DFT results

Crystal  Space group  Case  Functional  Remark  Result
gas-phase reaction Al(CH3CH(CH2)CH3)2(dmap) → AlH(CH3CH(CH2)CH3)(dmap) + CH3C(CH2)CH3  -  dmap: 1-dimethylamino-2-propoxide  r2SCAN+rVV10//PBE0-D3(BJ)  the same calculation in ωB97M-V missed its lab check on main-group barriers  ΔH‡_298 (single step) 154.5 kJ mol⁻¹
gaseous IrCl(PF3)2⁺  -  doublet, cation of: chlorobis(trifluorophosphine)iridium  ωB97X-D3(BJ)  -  Hirshfeld charge on Ir 0.26 e; Hirshfeld charge on Cl -0.03 e; least positive Hirshfeld charge on one trifluorophosphine ligand 0.36 e; most positive Hirshfeld charge on one trifluorophosphine ligand 0.42 e; Hirshfeld ρs(Ir) 0.78; Hirshfeld ρs(Cl) 0.17
beta-Si₃N₄  -  Au(Si) center, charge +1, spin 1, about C1 symmetry, nucleus: N with 3 Si at 1.76 to 1.77 Å, 2.5 Å from the atom with the most spin  PBEsol on HSE06 geometries  -  isotropic hyperfine parameter A_iso of ¹⁴N 4.46 MHz; b(¹⁴N) in A∥ = a + 2b 4.87 MHz; ¹⁴N nuclear quadrupole coupling constant -0.83 MHz; integrated spin magnetization in the atom's Voronoi volume 0.187 electrons
silanol-terminated SiO₂ (α-cristobalite, (101) face) with 4.9 single ≡Si–OH sites per nm²  -  C atom (in C2H6InO3; bonded to 2 H, O and In) of the adsorbed product of the step O-InMe2* + O3 → O-InMe(CH2-OOOH)* (earlier: InMe3 binds at O-H and loses Me as CH4), adsorption density 0.61 nm⁻²  r2SCAN on r2SCAN+rVV10 geometries  the product may have lower forms  ground-state partial charge on C from Bader analysis 0.08 e; Bader charge on core-ionised C, counting the hole's positive charge -0.63 e; increase in the adsorbate's Bader electron population with the core hole (an overestimate of the charge transfer) 0.12
alpha-Al2O3  R-3c  Se on O's site, net spin 0 μB at charge +4 and 1 μB at charge +3  DD-r2SCAN  it has rearranged away from the named sites; one charge is never the lowest (negative U); an unsure charge correction  (3+/4+) charge transition level above the VBM 4.27 eV; (3+/4+) charge transition level below the CBM 5.87 eV
amorphous In-Ga oxide (In:Ga = 1:5)  -  O atom (neighbours Ga at 1.88 Å (which has 4 O), Ga at 2.00 Å (4 O), Ga at 2.01 Å (4 O); 1.76 Å from the defect) at an O vacancy holding one H (charge 0; as H on metal; the missing O was bonded to 3 Ga; nearest metals Ga at 1.7 Å, Ga at 1.9 Å, Ga at 2.2 Å, In at 3.1 Å and Ga at 3.4 Å)  LAK on r2SCAN geometries  not checked against measurements; a learned potential made the glass; this form is never the stable one in HSE06  ¹⁷O Fermi contact term -109 MHz; ¹⁷O hyperfine coupling Axx (smallest-magnitude principal value) -96.0 MHz; ¹⁷O HFC tensor principal value of intermediate magnitude -96.0 MHz; oxygen-17 principal hyperfine parameter A of largest magnitude -134 MHz
zinc-blende ZnS  -  (V(S) + Hᵢ) complex, most favourable atomic arrangement for each defect charge  HSE06  the pair may not be bound; not checked against measurements  formation energy change ΔE_form at the VBM for defect charge +3 and a -1.5% hydrostatic change in cell volume 265 meV; formation energy change ΔE_form at the VBM for defect charge +3 and a +1.5% hydrostatic change in cell volume -266 meV; ΔEf at -2% biaxial strain in the (001) plane, lowest-energy defect orientation, q = +3, EF = E_VBM 399 meV; ΔEf at +2% biaxial strain in the (001) plane, lowest-energy defect orientation, q = +3, EF = E_VBM -54 meV; strain-induced shift in formation energy for the lowest-energy defect orientation, uniaxial stress along [110], -1% strain, q = +3, EF = E_VBM 182 meV; strain-induced shift in formation energy for the lowest-energy defect orientation, uniaxial stress along [110], +1% strain, q = +3, EF = E_VBM -13 meV
aqueous cleavage of the Si-C bond of Si(OH)3-C2H5 (a cluster model of a low-k film, as made or after a plasma) by water  -  3 further explicit waters, in pure water, dissociative path  LC-ωPBE-D3(BJ)/SMD//B3LYP-D4  this method missed its lab check; no saddle was found, so a constrained structure stands in for it  relative free energy of TS2 at 25 °C (Si-O bond formation, separated reactants taken as zero) 140.0 kJ mol⁻¹
gaseous MnO(OH)  -  name: hydroxooxomanganese  ωB97M-V//ωB97X-D3(BJ)  spin-contaminated  energy change of the cation on relaxation from the neutral geometry -0.55 eV; energy change on structural relaxation of the anion after vertical electron attachment -0.16 eV
surface-fluorinated rutile-type SnO₂(110) with an areal F density of 9.3 nm⁻²  -  reaction Sn* + F* + Sn(acac)2(g) → Sn(acac)* + SnF(acac)(g) at a top Sn atom (originally bonded to 5 O and 1 F), in-plane supercell area: 1.29 nm2  r2SCAN+rVV10  not checked against measurements; sensitive to the slab's thickness  ΔE_rxn for the ligand-uptake step -0.19 eV
clean (100)-oriented TiN surface  -  bis(ethylbenzene)molybdenum adsorbed on a full inhibitor layer of acetylacetone (enol) (bound by Hacac → C5H7O2* + ½ H2; 3.4 per nm²), 1.78 nm² periodic slab model  r2SCAN+rVV10  not checked against measurements  adsorption energy of the intact molecule, negative when bound -0.68 eV
gaseous PH(iPr)⁺  -  singlet, rearranged, cation of: hydrido(isopropyl)phosphorus  ωB97X-D3(BJ)  -  closest P-H distance 1.415 Å; closest P-C distance 1.817 Å
polar Pca2₁ HfO₂ containing Fe on 6.25% of cation sites together with compensating O-site vacancies on 1.56% of O sites  -  relaxed lattice parameters and positions (zero stress), one Hf₃₀Fe₂O₆₃ SQS, no configurational averaging  PBEsol  not checked against measurements  a-axis lattice parameter 5.220 Å; b lattice parameter 5.010 Å; unit-cell parameter c 5.046 Å
the reaction Al(CH3)2Br* → Al(CH3)2* + Br* on W(110)  -  -  harmonic transition-state theory on rev-vdW-DF2  this method missed its lab check on barriers; no saddle was found on the path; a reactant or product has no intact minimum  log10 of the site-normalized backward rate constant in s⁻¹ at unit coverages, 300 °C 11.3
Ru  P6₃/mmc, no. 194  free-standing (10-10) nanofilm (thickness 0.7 nm), 6-atomic-layer film at 300 K, current flow parallel to [0001], two Ru-terminated surfaces with a first interlayer distance of 0.78 Å as cleaved, 8.7 Cl adatoms per nm² in an ordered array on the upper one  RPBE on rescaled r2SCAN geometries  not checked against measurements; functionals differ widely on its moments; the adsorbed atoms are so close that they probably repel and overlap  Sharvin conductance per unit width 8.98 G₀/nm; ballistic electrical conductance divided by cross-section area 0.979 ×10¹⁵ S/m²; ballistic conductance per unit area normalised by its bulk value 0.594; σ/σ_bulk (same constant τ) 0.276; relative contribution of the majority spin channel to the total ballistic conductance 51 %; G_bal/G_bal,clean along the same crystal direction 0.736
Si nitride Si-N bond cleavage by OH⁻ (Si(NH₂)₂F-NHSiH₃ cluster, aqueous phase)  -  extra explicit waters: 3, etchant: 1 M, mechanism: associative  ωB97M-V/SMD//B3LYP-D4  this method missed its lab check  electronic energy of the post-reactive complex measured from the reactants at infinite separation -99.0 kJ mol⁻¹
the reaction MoF6* → MoF5* + F* on Mo(110) precovered with 23.2 B per nm²  -  1.12 nm² cell  rev-vdW-DF2  this method missed its lab check on clean surfaces' barriers; only an estimate, as no saddle converged  transition-state energy referenced to the vapor-phase reactant -0.65 eV
cubic BAs  F-43m  interstitial Cr, neutral, 1e20 defects/cm³  r2SCAN + T-matrix and Boltzmann transport  this method missed its lab check  phonon thermal conductivity at 300 K with mean free paths limited to 20 nm by boundary scattering 15.0 W/m-K; phonon thermal conductivity at 300 K with mean free paths limited to 100 nm by boundary scattering 32.3 W/m-K; phonon thermal conductivity at 300 K with mean free paths limited to 1000 nm by boundary scattering 58.1 W/m-K
I abstraction from SiI₂N(C(CH₃)(NCH₃))(CH₃)* by the Si-terminated IrSi(011) surface (lattice constants b < a < c) to give SiIN(C(CH₃)(NCH₃))(CH₃)* and I*  -  -  harmonic transition-state theory on RPBE//rev-vdW-DF2  no saddle, as the path falls straight to the products  lg(k_fwd/s⁻¹) at 200 °C 9.6; lg(k_fwd/s⁻¹) at 300 °C 10.0; lg(k_fwd/s⁻¹) at 400 °C 10.3; log10 of the site-normalized backward rate constant in s⁻¹ at unit coverages, 300 °C 1.2
am-Ga₂O₃  -  O atom (bonded to 3 Ga; 3.94 Å from the defect) at an O vacancy holding two H (charge +2; as one H on metal and a hydroxyl; the missing O was bonded to 3 Ga; nearest metals Ga at 1.8 Å, Ga at 1.9 Å, Ga at 2.4 Å, Ga at 3.1 Å and Ga at 3.5 Å)  r2SCAN  such values missed their lab check; a learned potential made the glass  C_Q(¹⁷O) 5.98 MHz; EFG asymmetry parameter η 0.37
Mg atom dissolved interstitially in amorphous GeO₂  -  total charge +2, sample mean over the set of cells  r2SCAN  not checked against measurements; a learned potential made the glass  barrier to diffuse 10 Å from its lowest-energy site 1.43 eV
wurtzite CoO(0001) with 5.7 bridging OH per nm² (a model of native cobalt oxide)  -  reaction [C4H9S]* + Hf(NMe2)4 → NMe2* + [C4H9S]Hf(NMe2)3 (Hf(NMe2)4 = tetrakis(dimethylamido)hafnium) at a full inhibitor layer of butanethiol (bound by BuSH + OH* → C4H9S* + H2O; 5.7 per nm²), less one molecule per cell,, in-plane cell area 1.40 nm², pressure of the gas 10 Pa  transition-state theory on r2SCAN+rVV10  not checked against measurements; from a constrained structure, not a true saddle; with estimated vibrations  log10 of the pre-exponential factor for the reaction from the adsorbed state in s⁻¹ at 250 °C 9.9; log10 of the first-order rate constant for reaction of the adsorbed species, in s⁻¹, at 250 °C -34.8
aqueous [Bi(C₂H₆O₇P₂)(H₂O)₆]⁺ ion  -  dodecahedral, singlet, ligand bound by 2 phosphoryl O, protonated at alcohol O and phosphoryl O ×2; ligand, in any protonation state: 1-hydroxyethane-1,1-diphosphonate  ωB97M-V/SMD//B3LYP-D4 with no outer waters  -  IAO net charge q(Bi) 1.81 e; intrinsic atomic orbital charge on the 1-hydroxyethane-1,1-diphosphonate ligand -1.38 e; mean IAO charge of the aqua ligands 0.10 e; IAO partial charge of the most positively charged hydrogen atom 0.437 e
gaseous Pt(iPr-fmd)2  -  iPr-fmd: N,N'-diisopropylformamidinato  ωB97M-V//PBE0-D3(BJ)  -  spin multiplicity of the lowest-energy spin state 1
free pair of neutral magnesium and osmium atoms  -  lowest state found, head-on (180° c.m. scattering), c.m. energies  scalar-relativistic LDA  not checked against measurements  turning-point distance for a collision energy of 300 eV 0.771 Å; turning-point distance for a collision energy of 1000 eV 0.545 Å; turning-point distance for a collision energy of 3000 eV 0.3772 Å
Au  Fm-3m, no. 225  free-standing (100) nanofilm (thickness 3.1 nm), conduction along [011] at 300 K, 15 atomic planes thick  r2SCAN  not checked against measurements  ballistic electrical conductance per unit width with a rigid -0.2 eV shift of the Fermi level 34.3 G₀/nm; ballistic electrical conductance per unit width with a rigid -0.1 eV shift of the Fermi level 34.9 G₀/nm; ballistic electrical conductance per unit width with a rigid +0.1 eV shift of the Fermi level 35.1 G₀/nm; ballistic electrical conductance per unit width with a rigid +0.2 eV shift of the Fermi level 35.1 G₀/nm
amorphous TiO₂ with 4.1×10¹⁴ OH/cm²  -  reaction O-[C5H13O2Si]* + HfCl4 → O-HfCl3* + [C5H13O2Si]Cl* at a full inhibitor layer of trimethoxy(propyl)silane (bound by Si(nPr)(OMe)3 + H* → SiC5H13O2* + CH4O; 2.0 per nm²), less one molecule per cell,, 1.46 nm² periodic slab model  optB88-vdW//r2SCAN+rVV10  not checked against measurements; one patch of a glass that a learned potential made  TS energy relative to separated reactants -0.43 eV; activation barrier from the adsorbed state 1.36 eV
a-InGaZnO (In:Ga:Zn = 3:2:1) with one O atom replaced by F  -  charge +1, as a fluoride ion, with F bonded to In at 2.11 Å, Zn at 2.16 Å, In at 2.39 Å  r2SCAN  a learned potential made the glass  largest harmonic vibrational wavenumber with only the defect atoms free to move 404 1/cm; Bader charge of that F -0.79 e
the gas-phase dissociative electron attachment e⁻ + NHtBu → NtBu + H⁻  -  parent molecule: tert-butylaminyl radical  r2SCAN-D4//ωB97X-D3(BJ)  not checked against measurements  thermodynamic threshold (T = 0 K) 2.90 eV
the reaction CH2CHCH* → CHCHCH* + H* on Si-terminated PtSi(011) (axes b < a < c)  -  -  harmonic transition-state theory on r2SCAN+rVV10//rev-vdW-DF2  the same calculation in rev-vdW-DF2 missed its lab check on barriers; the barrier may be too low, as DFT didn't follow the whole path  lg(k_fwd/s⁻¹) at 200 °C -3.4; lg(k_fwd/s⁻¹) at 300 °C -0.5; lg(k_fwd/s⁻¹) at 400 °C 1.5; log10 of the site-normalized backward rate constant in s⁻¹ at unit coverages, 300 °C 0.9
Co  P6₃/mmc, no. 194  relaxed [2-1-10] tensile loading at a fixed hydrostatic pressure of 8 GPa, with the pressurized crystal as the stress and strain reference  PBEsol  -  bond length d of the most stretched Co–Co pair at a tensile strain of 0% 2.433 Å; bond length d of the most stretched Co–Co pair at a tensile strain of 1% 2.457 Å; bond length d of the most stretched Co–Co pair at a tensile strain of 2.5% 2.494 Å; bond length d of the most stretched Co–Co pair at a tensile strain of 5% 2.555 Å; bond length d of the most stretched Co–Co pair at a tensile strain of 6.2% 2.585 Å; bond length d of the most stretched Co–Co pair at a tensile strain of 7.5% 2.615 Å
polar orthorhombic (Pca21) ZrO2 with V on 12.5% of the cation sites and compensating vacancies on 3.12% of the cation sites  -  stress-free, one quasi-random Zr27V4O64 cell, single domain, axis 1 the long one and 3 along the polarization as counted from fluorite  HSE06  not checked against measurements; the polar phase is strongly distorted  e33 -2.15 C/m²; e31 -1.83 C/m²; e32 -3.32 C/m²; e15 -0.32 C/m²; e24 0.85 C/m²